DFT results

Hf3S4Te2 in P3m1, #156 / r²SCAN (remark: doubtful: it includes the strain energy of another functional's geometry) / E_f: -1.5 eV/atom
Sc2GaAl3 in R-3m / HSE06 / lowest zone-center optical phonon frequency (negative if imaginary): 117.3 cm⁻¹
CaEu2Al6Ge6 in P-31m, #162, -3% biaxial strain parallel to (0001) / PBEsol / density of electronic states g(E) within roughly 0.4 eV on either side of the Fermi level: 0.979 states/eV per atom / DOS spin polarization near E_F: 87.61 % / largest local magnetic moment (spin contribution): 6.523 Bohr magnetons / strain energy: 19.22 meV per atom / avg. in-plane stress (+ = tension): -5.026 GPa
EuMg5 in P6/mmm, #191 / PBEsol / E_f: 0.0 eV/atom
CdAg4As2 in R-3m, #166 / PET-OMat-S (machine-learned potential) (remark: without LO-TO splitting) / highest Γ-point phonon frequency: 149 cm⁻¹
As2Te3 in R-3c, #167 / PBEsol / E_f: 0.1 eV/atom; vs measured: As2Te3 (C2/m): formation enthalpy = -9 kcal/mol (298 K)
Zr2FeGaC in P4/mmm, #123 / vdW-DF2 (remark: not the ground state) / V/N: 17 A^3/atom
PbTiGeO5 in C2/c, #15, at a pressure of 16 GPa / GLLB-SC / calculated lowest direct bandgap: 2.871 eV
CaY2Au2AgIn3 in Ima2, #46 / PET-MAD-S 1.6 (machine-learned potential) / E_f: -0.7 eV/atom
Ta16AlGa in C2/m, at 7.5 GPa / PBEsol / V/N: 17 A^3/atom
C3H5NTe2 in P-1, #2, at a pressure of 4 GPa / r2SCAN+D3(BJ) / V/N: 12 A^3/atom
Ir2Rh3Ag in P3m1, #156, uniaxially strained by +0.75% along [0001] / r²SCAN / V/N: 15 A^3/atom